[r2SCAN+rVV10] C14H24O2 (space group P21): electron effective mass at 3° from the normal to the bc plane = 28 m_e, electron effective mass along [010] = 40 m_e
[DFT-r2SCAN] Ca2RhIr3Ga4 (space group P-4m2): shear elastic modulus = 34.0 GPa, elastic modulus = 93.6 GPa, Poisson ratio (ν) = 0.38, ρ_calc = 9.51 g/cm³, inverse volume compressibility = 128 GPa, universal anisotropy index A^U = 0.17
[DFT-r2SCAN] ordered Ta0.25Nb0.75V2 (space group P3m1): smallest vanadium–vanadium separation d_min = 2.50 Å, NN Nb–V separation = 2.89 Å, NN Ta–V separation = 2.90 Å
[DFT-r2SCAN] TbRh2Ge2 (space group I4/mmm): NN Rh–Ge separation = 2.44 Å, NN Tb–Ge separation = 3.17 Å
[DFT-r2SCAN] AgCu2GaS4 (space group Pmn21): elastic modulus c44 = 16.1 GPa, elastic modulus c55 = 20.2 GPa, elastic modulus c66 = 15.1 GPa
[r2SCAN+rVV10] Ni3CoTe8 (space group C2/m): volume-normalized absorption cross section of a small nanosphere in water (400–700 nm) = 19 μm²/μm³, volume-normalized absorption cross section of a small nanosphere in water (700–1350 nm) = 4.5 μm²/μm³
[DFT-r2SCAN] LiCa2SiN3 (space group P21/c): effective electron mass at 12° to the [10−1] direction = 1.2 m_e, electron effective mass along [010] = 1.7 m_e, effective electron mass at 13° to the [101] direction = 5.9 m_e
[r2SCAN+rVV10] InZr4Te8 (space group R-3m): L* (CIELAB colour) = 64, CIELAB a* = 10, b* = 7, CIELAB chroma = 12
[DFT-r2SCAN] Ti2ZnIn (space group I4/mmm): real part of the dielectric function at 633 nm = 2.3, Im(ε) at 633 nm = 19
[DFT-r2SCAN] MnAl2Si (space group P63/mmc): normalized volume derivative of the magnetic moment, (V/M)(dM/dV) = 9.56, inverse volume compressibility = 129 GPa
[DFT-r2SCAN] ScMgZr2O (space group P4/mmm): main component V_zz of the EFG tensor at O = -1.36 ×10²¹ V/m², EFG asymmetry parameter η at the O site = 0.00, modulus of the oxygen nuclear quadrupole coupling e²Qq/h = 0.840 MHz, frequency of the uppermost O NQR line = 0.252 MHz
[r2SCAN+rVV10] Na2TlPmI6 (space group R3): main component V_zz of the EFG tensor at Tl = 3.00 ×10²¹ V/m², EFG asymmetry parameter η at the Tl site = 0.00